DFT results

A neutral Ba vacancy defect in 15R-MnBaO$_3$ (6c position, (x, y, z) = (0, 0, 0.13), barium-rich environment) was studied in r2SCAN+U, where its formation energy equals 9.78 eV. Within r2SCAN, a neutral Pt vacancy defect in PtCaSi$_3$ [I4mm, tetragonal] (in the platinum-rich limit) is found to have a formation energy of 3.80 eV. A neutral Al vacancy defect in A15 AlMo$_3$ [Pm$\bar{3}$n, cubic] (in the aluminum-rich limit) was studied in r2SCAN, where its formation energy equals 3.90 eV. A neutral W vacancy defect in WSnCu$_6$S$_8$ [F$\bar{4}$3m, cubic] (in the tungsten-rich limit) was studied in r2SCAN, where its formation energy equals 4.34 eV. Within r2SCAN+U, a neutral Sr vacancy in Sr3ZnCoO6 [C2/c] (site 4e at 0 0.11 0.25, Sr-rich) is found to have a formation energy of 8.58 eV. Within r2SCAN, a neutral Ga vacancy defect in GaZn$_2$AgSe$_4$ [I$\bar{4}$2m, tetragonal] (in the gallium-rich limit) is found to have a formation energy of 4.00 eV. Within r2SCAN, a neutral Gd vacancy defect in zircon VGdO$_4$ (in the gadolinium-rich limit) is found to have a formation energy of 15.84 eV. Within r2SCAN, a neutral In vacancy defect in CsCl-type InRh [Pm$\bar{3}$m, cubic] (in the indium-rich limit) is found to have a formation energy of 1.60 eV. A neutral Au vacancy defect in AuCa$_2$N [Cmcm, orthorhombic] (in the gold-rich limit) was studied in r2SCAN, where its formation energy equals 0.76 eV. Within r2SCAN, a neutral W vacancy defect in ordered W$_{0.75}$Mo$_{0.25}$ [Immm, orthorhombic] (2a site (0, 0, 0), W-rich conditions) is found to have a formation energy of 3.43 eV. Within r2SCAN, a neutral Al vacancy defect in Al$_2$Nb$_3$C [P4$_1$32, cubic] (in the aluminum-rich limit) is found to have a formation energy of 2.87 eV. A neutral Ca vacancy defect in Y$_2$CaS$_4$ [Pnma, orthorhombic] (in the calcium-rich limit) was studied in r2SCAN, where its formation energy equals 7.41 eV.